DFT results

[BLYP] MoPt, thin (100)-oriented layer, ~11 Å slab cut parallel to {0001} of the hexagonal parent structure, with Ti occupying the outermost Mo sites: vacuum work function = 3.83 eV
[PBE] L11 PtCu in R-3m, neutral vacant copper site, supercell of 32 atoms (remark: doubtful): electronic density of states near the Fermi level (within about 0.4 eV) = 0.578 states/eV per atom
[HSE06] GeSb2Se2Te2 in R3m, ultrathin sheet, 2-layer slab (remark: doubtful: the gap is so narrow that the bands may be crossed or inverted): calculated minimum direct band gap = 0.204 eV
[r2SCAN] Mg5ZnO6 in Cmmm, neutral O vacancy (site 4 of 4), 24-atom cell: average outward relaxation of the first-neighbor shell around the defect = -0.035 Å, largest displacement of a host atom = 0.279 Å
[LDA] Sn2S2SeTe in P3m1, neutral vacant tin site (next to 3 S and 3 Te), pure-element reservoirs, 24-atom supercell (remark: doubtful: it includes the strain energy of another functional's geometry): formation enthalpy = 2.06 eV
[PBEsol] TiWC in P3m1, (11-20) surface, 6.0 Å film: vacuum work function = 3.74 eV
[r2SCAN+rVV10] RuNiSi4(101) surface in P4/mmm, slab thickness = 12.7 Å (remark: doubtful: the cells may differ in a second way, such as a distortion that only some of them made, so their differences needn't come from the stated change): surface formation energy = 1.29 J/m²
[r2SCAN+rVV10] Li2MgC2O6 in P-1 (remark: doubtful): hole conductivity effective mass (directional harmonic mean) = 4.060 m0